First-principles data

crystal  case  method  remark  energy of the transition state relative to the neutral passivated site alone and a hole at the valence edge of Si [eV]  energy of the final state relative to the neutral passivated site alone and a hole at the valence edge of Si [eV]
Si dangling bond back-bonded to two Si and one O near the SiO2/Si(001) interface  1.2 Å into the Si from interface 1, total charge +1, reaction: Si-H → H in one of that atom's back bonds  DFT-HSE06  one path at one site in one model; this method missed its lab check  1.99  1.93